Computed values

formula, symmetry, system, functional, remark, result, expt.
CsSrI2Cl, Pnma, -, r2SCAN+rVV10, -, shear modulus 7.6 GPa; Young's modulus 20.1 GPa, -
AlCrO4H2, "P-3m1, trigonal", -, r2SCAN, -, density 3.75 g/cm³; energy above competing phases 33 meV/atom; cohesive energy 5.07 eV/atom, -
K2CaP4O12, "I-4, tetragonal", -, G0W0 from r2SCAN, -, "computed excess of the least direct gap over the band gap by G0W0, before the exciton 0.14 eV", -
UPt2Au2, I4/mmm, -, r2SCAN, -, largest atomic moment 1.83 μB; magnetisation 0.00 T; size of the spin polarisation at Fermi level 0.0 %; lead of parallel spins over the best other order -50 meV per magnetic atom, -
AlPS4, I222, -, r2SCAN+rVV10, -, density 2.11 g/cm³; energy above competing phases 10 meV/atom; cohesive energy 3.94 eV/atom, -
Ba2BiCuSe4 (barium bismuth copper selenide), "Amm2, orthorhombic", -, r2SCAN+rVV10, -, net moment 0.00 μB per atom, -
Sc3Ni3In4, Im-3m, -, r2SCAN, -, net moment 0.00 μB per atom, -
CdVAsO6, "Cm, monoclinic", -, r2SCAN+rVV10, -, bulk modulus 77 GPa, -
In2AlClF4, P4/mmm, -, r2SCAN+rVV10, -, density 4.56 g/cm³; energy above competing phases 48 meV/atom; cohesive energy 4.37 eV/atom, -
CaPb(BO3)2, "R-3, rhombohedral", -, r2SCAN, -, computed least direct gap 3.08 eV, -
Cs2LiInF6 (cesium lithium indium fluoride), "Fm-3m, cubic", -, r2SCAN, -, volume 16.4 Å³ per atom, -
Na3SnF5 (sodium tin fluoride), "P2/m, monoclinic", -, r2SCAN, -, net moment 0.00 μB per atom, -
delafossite CuScO2, R-3m, -, r2SCANh, -, energy of formation -2.64 eV per atom, -
Li2GdAu4, I4/mmm, -, r2SCAN, -, computed band gap 0.00 eV, -
Tl5BrF4, P4, -, HSE06, -, computed least direct gap 2.72 eV, -
intermetallic Rb2NaAu3Bi2, "R3m, rhombohedral", -, r2SCAN with spin-orbit coupling, -, band gap by r2SCAN with spin-orbit coupling 0.44 eV, -
LuCmO3, "R3c, rhombohedral", -, r2SCAN, -, energy of formation -3.65 eV per atom, -
RbMnF4, Pbam, -, r2SCAN+U, -, energy of formation -2.95 eV per atom, -
FeGa2Se4 (iron gallium selenide), "I-42m, tetragonal", -, r2SCAN, -, energy of formation -0.62 eV per atom, -
Cu3Hg2S2Cl3, "C2/m, monoclinic", -, r2SCAN+rVV10, -, energy above competing phases 21 meV/atom, -
intermetallic Ti5NbAl3, "P63/mmc, hexagonal", -, r2SCAN, -, density 4.61 g/cm³; energy above competing phases 3 meV/atom; cohesive energy 4.87 eV/atom; states at Fermi level 0.72 per eV per atom, -
trigonal bismuth(III) phosphate, -, -, r2SCAN, -, density 5.51 g/cm³; energy above competing phases 10 meV/atom; cohesive energy 4.92 eV/atom, "density = 5.534 g/cm³ (ximengite, X-ray)"
Mg2HgZnPo4, "I-42m, tetragonal", -, HSE06, -, computed band gap 0.61 eV, -
ZnMnWBr7 (zinc manganese tungsten bromide), "C2/m, monoclinic", -, r2SCAN+U+rVV10, the magnetic order is undecided, net moment 0.50 μB per atom, -
TiMo4B15 (titanium molybdenum boride), "R3m, rhombohedral", -, PBE, -, volume 8.4 Å³ per atom, -
LiAuIn2Te4 (lithium gold indium telluride), "I-4, tetragonal", -, HSE06, -, computed band gap 1.18 eV, -
intermetallic PdInGa, "P4/nmm, tetragonal", -, r2SCAN, -, density 8.27 g/cm³; energy above competing phases 35 meV/atom; cohesive energy 3.55 eV/atom; states at Fermi level 0.35 per eV per atom, -
MnF3, C2/c, element: Li, r2SCAN+U, -, mean binding energy of Li in the voids 4.08 eV per atom; mean voltage on filling with Li 4.08 V; swelling on filling with Li 7.8 %; Li atoms taken up per formula unit 0.5; energy above rivals once filled with Li 29 meV per atom, -
cerium brannerite (CeTi2O6), -, -, r2SCAN+U, -, density 4.90 g/cm³; energy above competing phases 7 meV/atom, -
elpasolite cesium sodium yttrium fluoride, "Fm-3m, cubic", -, r2SCAN+rVV10, -, energy of formation -3.65 eV per atom, -
SrTa2O6, Pbcn, -, HSE06, -, net moment 0.00 μB per atom, -
CoPt3O6, Cmmm, -, HSE06, -, largest atomic moment 2.68 μB; magnetisation 0.00 T; lead of parallel spins over the best other order 0.0 meV per magnetic atom, -